Within r²SCAN, La<sub>2</sub>ScAg (P4mm) is found to have a La 5d partial density of states at the Fermi level per eV per La atom of 0.85, a La 4f partial density of states at the Fermi level per eV per La atom of 0.10, a Sc 3d partial density of states at the Fermi level per eV per Sc atom of 0.88 and an Ag 4d partial density of states at the Fermi level per eV per Ag atom of 0.046.
Ni<sub>14</sub>ZnGa (Amm2) was studied in r²SCAN, where its EFG V<sub>zz</sub> (Zn) equals 2.88 ×10²¹ V/m², its electric field gradient asymmetry η at the zinc nucleus equals 0.38, its magnitude of e²qQ/h at the Zn site equals 8.49 MHz, its Zn NQR frequency ν<sub>NQR</sub> (highest line) equals 2.48 MHz, its EFG V<sub>zz</sub> (Ga) equals 3.09 ×10²¹ V/m² and its electric field gradient asymmetry η at the gallium nucleus equals 0.40.
PrNpO<sub>4</sub> (R-3m) was studied in r²SCAN, where its formation energy per atom equals -3.54 eV/atom.
La<sub>5</sub>Si<sub>2</sub>Sb (I4/mcm) was studied in r²SCAN, where its EFG V<sub>zz</sub> (Si) equals 3.61 ×10²¹ V/m², its electric field gradient asymmetry η at the silicon nucleus equals 0.31, its EFG V<sub>zz</sub> (Sb) equals 4.97 ×10²¹ V/m², its electric field gradient asymmetry η at the antimony nucleus equals 0.00, its magnitude of e²qQ/h at the Sb site equals 65.2 MHz and its Sb NQR frequency ν<sub>NQR</sub> (highest line) equals 19.6 MHz.
Within r²SCAN, SrIrPdSi<sub>2</sub> (I-4m2) is found to have an avg. Bader vol. (Sr) of 16.9 Å3, an avg. Bader vol. (Ir) of 23.6 Å3, an avg. Bader vol. (Pd) of 19.1 Å3 and an avg. Bader vol. (Si) of 15.5 Å3.
TaNb<sub>4</sub>Cu<sub>4</sub>Si<sub>4</sub> (I4/m) was studied in r²SCAN, where its computed band gap in the presence of spin-orbit coupling equals 0.00 eV.
ordered AgGa<sub>0.5</sub>Al<sub>0.5</sub> (Pmm2) was studied in r²SCAN, where its computed energy gap equals 0.00 eV.
Within r²SCAN, La<sub>6</sub>Ag<sub>5</sub>Sb (Immm) is found to have a N(E<sub>F</sub>) of 0.94 per eV per atom.
Within r2SCAN+U, CoMn(PO<sub>4</sub>)<sub>2</sub> (P2<sub>1</sub>/m) is found to have a Pugh's ratio B/G of 1.39, a speed of longitudinal sound waves of 5.89 km/s, a transverse elastic wave velocity v<sub>t</sub> of 3.57 km/s, an average acoustic velocity of 3.95 km/s, a Debye temperature of 526 K and a minimum phonon thermal conductivity of 1.5 W/m·K.
Tl<sub>2</sub>CuNiF<sub>6</sub> (P4/mmm) was studied in r2SCAN+U, where its size of the spin moment per copper atom with spin-orbit interaction included equals 0.81 μ_B and its size of the spin moment per nickel atom with spin-orbit interaction included equals 1.74 μ_B.
Hf<sub>2</sub>WGa<sub>2</sub> (P4/mbm) was studied in r²SCAN, where its EFG V<sub>zz</sub> (Ga) equals -3.92 ×10²¹ V/m², its electric field gradient asymmetry η at the gallium nucleus equals 0.62, its magnitude of e²qQ/h at the Ga site equals 16.2 MHz and its Ga NQR frequency ν<sub>NQR</sub> (highest line) equals 8.61 MHz.
Sc4O4Se3 (Amm2) was studied in r²SCAN, where its m<sub>e</sub>*[100] equals 0.065 m_0, its conduction-band effective mass along b equals 2.7 m_0 and its c-axis electron effective mass equals 12 m_0.